Calculations on Sn_S point defect in suspended monolayer 2H-MoS2 with rev-vdW-DF2 (remark: such values missed their lab check) yield a (0/-) acceptor level above the valence band of 1.26 eV, a (0/-) acceptor level below the conduction band of 0.46 eV, a (0/-1) charge transition level relative to the vacuum level of -4.90 eV, a (-/2-) double acceptor level above the valence band of 2.22 eV, a (-/2-) double acceptor level below the conduction band of -0.49 eV and a (-1/-2) charge transition level relative to the vacuum level of -3.94 eV.
With dielectric-dependent range-separated hybrid r2SCAN, we obtain for Pt-site Ag in free-standing 1T-PtSe2 single layer (remark: depends on the cell's size; such values missed their lab check) a (-/2-) double acceptor level above the valence band of 2.57 eV, a (-/2-) double acceptor level below the conduction band of -0.09 eV and a (-1/-2) charge transition level relative to the vacuum level of -3.88 eV.
With DD-RSH-CAM, we obtain for a rhodium dopant on an indium site (RhIn) in rhombohedral ZnInGaO4 (space group R3m) (remark: less sure for a partly filled d or f shell; the host's gap may be too wide) a (2+/+) double donor level above the valence band of 0.91 eV, a (2+/+) double donor level below the conduction band of 3.56 eV, a (+/0) donor level above the valence band of 2.00 eV and a (+/0) donor level below the conduction band of 2.47 eV.
With DD-r2SCAN, we obtain for interstitial Cd in diamond cubic Si (space group Fd-3m) (net spin 1 μB at charge +1 and 0 μB at charge 0, in a metastable form at charge 0) (remark: one charge is never the lowest (negative U)) a (+/0) donor level above the valence band of 0.87 eV and a (+/0) donor level below the conduction band of 0.28 eV.
With DD-r2SCAN, we obtain for a lead dopant on a silicon site (PbSi) in β-Si3N4 (space group P63/m) (net spin 0 μB at charge 0 and 1 μB at charge -1) (remark: one charge is never the lowest (negative U)) a (0/-) acceptor level above the valence band of 4.55 eV and a (0/-) acceptor level below the conduction band of 2.40 eV.
Calculations on amorphous BN (sp²-bonded) containing one interstitial La atom (mean over cells' lowest sites) with r2SCAN meta-GGA (remark: not checked against measurements; the glass is a bond-switching model; a charge between them is left out, as it didn't stay on the guest) yield a (3+/+) transition level above the valence band of 0.21 eV.
With r2SCAN with HSE06 band edges, we obtain for chromium in an interstitial position (Cr_i) in tetragonal ordered Ge0.25Si0.75 (space group P-4m2) (an ordered alloy) (remark: a lower state may be missing; less sure for a partly filled d or f shell; this method missed its lab check) a (+/0) donor level above the valence band of 0.90 eV and a (+/0) donor level below the conduction band of 0.02 eV.
With G0W0 from r2SCAN + r2SCAN relaxation energies, we obtain for a silver dopant on a zirconium site (AgZr) in tetragonal ZrO2 (space group P42/nmc) (remark: less sure for a partly filled d or f shell; the host's gap may be too narrow; not converged with the cell's size; not checked against measurements) a (-/2-) double acceptor level above the valence band of 1.85 eV and a (2-/3-) triple acceptor level above the valence band of 2.45 eV.
With DD-r2SCAN, we obtain for an yttrium dopant on an aluminum site complexed with a missing aluminum atom (YAl–VAl) in 2H-AlN (in its lowest form at each charge) (remark: its two charges lie on unlike sites or axes; not checked against measurements) a (2-/3-) triple acceptor level above the valence band of 3.49 eV, a pressure coefficient of ε(-2/-3) − EV of 22 meV/GPa and a pressure dependence of the (-2/-3) level depth below EC, d(EC − ET)/dP of 22 meV/GPa.
With HSE06 hybrid DFT, we obtain for a missing oxygen atom (VO) in hafnon (HfSiO4) (net spin 0 μB at charge +2 and 1 μB at charge +1) (remark: one charge is never the lowest (negative U)) a (2+/+) double donor level above the valence band of 3.65 eV and a (2+/+) double donor level below the conduction band of 3.59 eV.
With DD-PBE0 on r2SCAN geometries, we obtain for copper interstitial in amorphous Hf2Si2O5N2 (mean over cells' lowest sites) (remark: not checked against measurements; a learned potential made the glass) a (2+/+) double donor level above the valence band of 1.76 eV and a (+/-) transition level above the valence band of 3.55 eV.
With dielectric-dependent range-separated hybrid r2SCAN, we obtain for isolated In adatom on an unsupported 1T-SnS2 monolayer (remark: depends on the cell's size; such values missed their lab check) a (0/-) acceptor level above the valence band of 3.28 eV, a (0/-) acceptor level below the conduction band of 0.30 eV and a (0/-1) charge transition level relative to the vacuum level of -4.74 eV.
Calculations on an extra Ga atom in porous organosilicate glass (SiCOH) with two methyl groups to three Si (mean over cells' lowest sites) with r2SCAN+rVV10 on r2SCAN geometries (remark: not checked against measurements; the glass is a bond-switching model; inside a band) yield a (2+/+) double donor level above the valence band of -0.39 eV.
With DD-PBE0 on r2SCAN geometries, we obtain for an extra Ca atom in amorphous SiOₓ with x = 1.5 (mean over cells' lowest sites) (remark: not checked against measurements; the glass is a bond-switching model) a (2+/+) double donor level above the valence band of 3.05 eV and a (+/0) donor level above the valence band of 3.35 eV.
With r2SCAN meta-GGA, we obtain for a tellurium dopant on an oxygen site (TeO) in monoclinic HfO2 (on the O site with 3 Hf neighbours at a mean 2.08 Å, net spin 0 μB at charge 0 and 1 μB at charge -1) (remark: this method missed its lab check) a (0/-) acceptor level above the valence band of 4.54 eV and a (0/-) acceptor level below the conduction band of 0.05 eV.
With DD-r2SCAN, we obtain for an aluminum self-interstitial (Al_i) in sapphire (Al2O3) (in its lowest form at each charge) (remark: not checked against measurements) a (3+/+) transition level above the valence band of 7.95 eV, a pressure coefficient of ε(+3/+1) − EV of 27 meV/GPa and a pressure dependence of the (+3/+1) level depth below EC, d(EC − ET)/dP of 24 meV/GPa.